Simulation summary

Br3Cl3N2Y4 [Cm, No. 8]
functional: SevenNet-l3i5+D3(BJ) (machine-learned potential)
polycrystalline shear modulus in the Voigt-Reuss-Hill approximation: 16.79 GPa
Young's modulus (Voigt–Reuss–Hill average): 41.69 GPa
highest Γ-point phonon frequency of the simulation cell: 574.4 1/cm
enthalpy of mixing ΔH_mix from the C2/m end members Y2NCl3 and Y2NBr3: 1.642 meV/atom
ν (Hill average): 0.242
longitudinal wave velocity of the polycrystalline aggregate: 3.417 km s⁻¹

BaCdCs2HgS4 [Cm, No. 8]
functional: GGA-PBEsol
polycrystalline shear modulus in the Voigt-Reuss-Hill approximation: 12.76 GPa
Young's modulus (Voigt–Reuss–Hill average): 32.18 GPa
highest Γ-point phonon frequency of the simulation cell: 281.3 1/cm
enthalpy of mixing ΔH_mix from the C2/m end members Cs2BaCd2S4 and Cs2BaHg2S4: -0.439 meV/atom
ν (Hill average): 0.261
longitudinal wave velocity of the polycrystalline aggregate: 2.809 km s⁻¹

BeTe2Zn [Pmn2_1, No. 31]
functional: vdW-DF2
polycrystalline shear modulus in the Voigt-Reuss-Hill approximation: 26.14 GPa
Young's modulus (Voigt–Reuss–Hill average): 64.91 GPa
ν (Hill average): 0.241
longitudinal wave velocity of the polycrystalline aggregate: 3.956 km s⁻¹
polycrystalline transverse sound velocity: 2.309 km s⁻¹
θD from elastic constants: 251.4 K

Cu2S3Si [Imm2, No. 44]
functional: GGA-PBEsol
polycrystalline shear modulus in the Voigt-Reuss-Hill approximation: 37.46 GPa
Young's modulus (Voigt–Reuss–Hill average): 99.21 GPa
ν (Hill average): 0.324
longitudinal wave velocity of the polycrystalline aggregate: 5.945 km s⁻¹
polycrystalline transverse sound velocity: 3.033 km s⁻¹
θD from elastic constants: 392.8 K